[B3LYP-D4/C-PCM] third transition state for Si–N bond breaking in silicon nitride wet etching by aqueous OH⁻ (cluster model Si(OH)₃-NH₂), 3 further explicit waters, etchant at 1 mol/L, associative path; at this point: H transfer: Si–N distance to the leaving group = 2.054 Å, imaginary-mode frequency νi (magnitude) = 818 cm-1
[LAK on r²SCAN geometries] a-GaZnO (Ga:Zn = 1:5), Zn atom (neighbours O at 1.94, 1.96 and 1.99 Å; H at 1.75 Å; nearest metal Zn at 2.77 Å; 1.75 Å from the defect) at interstitial H (charge 0; as H on metal; nearest metals Zn at 1.7 Å, Zn at 1.7 Å, Zn at 2.4 Å, Ga at 3.0 Å and Ga at 3.3 Å) (remark: a learned potential made the glass; this form is never the stable one in HSE06): atomic s spin population ρs in the PAW sphere = -0.003 electrons, p-electron spin moment of the atom within its PAW sphere = 0.016 electrons, d spin density integrated over the atom's PAW sphere = 0.041 electrons
[r²SCAN on PBEsol geometries] Pd₂Si [P6̄2m], randomly distributed Si vacancies, 17% of Si sites, equivalent to 5.8 per 100 total lattice sites (remark: many defects may have changed form on relaxing; a cell changed shape, which a film might not allow): density of states at the Fermi level = 0.33 states/(eV atom)
[a collision-limit estimate on ωB97M(2)//PBE0-D3(BJ)] the gas-phase reaction HfF2 → HfF + F (remark: not checked against measurements; spin-orbit coupling is treated only roughly): log10 of the upper-bound first-order rate constant (s⁻¹) in the high-pressure limit at 200 °C = -56.3, log10 of the upper-bound first-order rate constant (s⁻¹) in the high-pressure limit at 300 °C = -43.7, log10 of the upper-bound first-order rate constant (s⁻¹) in the high-pressure limit at 400 °C = -34.8
[ωB97M-V//ωB97X-D3(BJ)] gas-phase dissociation GeMe3(CH2Ph) → GeMe2(CH2Ph) + CH3 (remark: not checked against measurements): bond dissociation energy at 0 K = 3.42 eV
[ωB97M-V/C-PCM//B3LYP-D4] the aqueous cleavage of the Ti-N bond of Ti(NH2)3-NHTi(NH2)3 (a cluster model of a nitrogen-rich nitride of Ti) by H3PO4, 3 further explicit waters, etchant at 1 mol/L, a path on which the metal first binds the new group (remark: this method missed its lab check; no saddle was found, so a constrained structure stands in for it; includes the metal's uptake of water; the metal may hold too few waters; forms with a further bridge, which can be much lower, were left out): Gibbs free energy of TS2 (Ti–N bond cleavage) relative to the separated reactants at 25 °C = -369.6 kJ mol⁻¹
[HSE06-D3//r²SCAN+rVV10] CH4 adsorbed on a free monolayer of WSe2, coverage 0.66 per nm², intact (remark: not checked against measurements): E_slab+ads − E_slab − E_ads,free = -0.18 eV
[RPBE//r²SCAN+rVV10] Ru(0001) with 1 ML of H in fcc hollow sites, reaction H2 → H* + H*, surface cell area 1.01 nm² (remark: not checked against measurements; the product is barely a minimum): ΔE, separated reactants → adsorbed products = 1.07 eV